{"compound": "TiCp adsorbed on N/Ti-terminated TiN(100)", "method": "rev-vdW-DF2", "net Bader charge on the adsorbate [e]": 0.44, "work function change on adsorption (one adsorbate per 1.07 nm²) [eV]": 0.37, "highest harmonic wavenumber of the adsorbate [cm-1]": 3149}
{"compound": "a free-standing (101) film of 8 cation layers cut from polar orthorhombic (Pca21) HfO2", "system": "polar axis c, in-plane lattice relaxed, with areas as cut, bare, faces named by its polarization as cut", "method": "r2SCAN on r2SCAN+rVV10 geometries", "remark": "not checked against measurements; the film left that phase as it relaxed, and what it became depends on the search", "excess energy per surface area (mean of both faces, relative to the crystal) [J/m²]": 1.253, "energy relative to the bulk monoclinic (P21/c) phase [meV per cation]": 417.4, "vacuum level at the polarization's positive face minus that at its negative face [eV]": -0.01}
{"compound": "low-density amorphous InGaZnO4 (5.24 g/cm³)", "system": "Ga atom (bonded to 4 O at 1.80 to 1.89 Å), undefected host, quenched structure no. 5", "method": "HSE06 on r2SCAN geometries", "remark": "such values missed their lab check; a learned potential made the glass", "quadrupole coupling C_Q of ⁷¹Ga [MHz]": -15.3}
{"compound": "normal-density amorphous SiO2 generated by bond switching", "system": "reaction Si-O + HF → Si-F + H-O of one molecule with one Si-O bond, at the saddle point, for one site chosen for a low-lying TS (bond length 1.62 Å, attacked Si neighbors: 4 O, leaving O neighbors: 2 Si, Si–O–Si angle: 122°)", "method": "r2SCAN+rVV10", "remark": "the glass is a bond-switching model; the attacked bond doesn't fully break", "Bader charge of the attacked Si [e]": 3.27, "Bader charge of the leaving O [e]": -1.56, "Bader charge of the molecule's F [e]": -0.79, "Bader charge of the transferred H [e]": 0.70}
{"compound": "W(110) (clean surface)", "system": "reaction Zr(NMe2)4 → C8H23N4Zr* + H* (by C-H scission; Zr(NMe2)4 = tetrakis(dimethylamido)zirconium) at a full inhibitor layer of bis(dimethylamino)dimethylsilane (bound by SiMe2(NMe2)2 → SiC4H12N* + C2H6N*; 1.3 per nm²), A = 1.48 nm², P = 10 Pa", "method": "transition-state theory on rev-vdW-DF2//r2SCAN+rVV10", "remark": "not checked against measurements; assumes that the H is carried off; other bonds change too; with estimated vibrations", "log10 of the net rate per site in s⁻¹, ignoring competing reactions (150 °C)": -16.8, "log10 of the net rate per site in s⁻¹, ignoring competing reactions (250 °C)": -15.0, "log10 of the net rate per site in s⁻¹, ignoring competing reactions (350 °C)": -13.7}
{"compound": "In2O3:F (Ia-3, 4.17% of O sites, [F] = 1.9×10²¹ cm⁻³)", "system": "non-SOC calculation, ordered array of neutral impurities, host at its undoped r2SCAN lattice constants", "method": "LAK on r2SCAN geometries", "remark": "not checked against measurements", "band velocity relative to the undoped band's (corrected for the array's band folding, at the Fermi surface)": 1, "spectral weight kept by the unfolded band (at the Fermi surface) [%]": 98, "share of the band on F (at the Fermi surface) [%]": 1.0, "share of the band on the replaced atom before doping (at the Fermi surface) [%]": 1.9}
{"compound": "MgCl2(10-14)", "system": "reaction Mg* + Cl* + H2O(g) → Mg(OH)* + HCl(g) at a top Mg atom (originally bonded to 5 Cl), surface area of 1.56 nm² per cell", "method": "HSE06-D3(BJ)//r2SCAN+rVV10", "remark": "not checked against measurements", "reaction energy of the ligand's uptake [eV]": 0.13}
{"compound": "scandium-doped Hf0.5Zr0.5O2 in the polar Pca2_1 phase, Sc on 12.5% of cation sites with compensating V_O on 3.12% of O sites", "system": "zero stress, single Hf14Zr14Sc4O62 SQS cell, homogeneous polarization switching with polar and spacer layers interchanged", "method": "DFT (r2SCAN)", "remark": "not checked against measurements", "switching barrier [meV per formula unit]": 37.3, "energy of the reversed state relative to the start, with the dopants left in place [meV per formula unit]": 26.7, "spontaneous polarization (half the charge switched along c) [μC/cm²]": 39.2}